DFT results

| Crystal | Symmetry | System | Method | Density of states within about 0.4 eV of the Fermi energy [states/eV per atom] | Elastic strain energy [meV/atom] | Half-trace of the in-plane stress tensor (compression negative) [GPa] |
|---|---|---|---|---|---|---|
| Hf₅Ga₃ | P6₃/mcm, no. 193 | (0001) in-plane biaxial strain of +2.4% | DFT-PBEsol | 0.759 | 18.32 | 6.169 |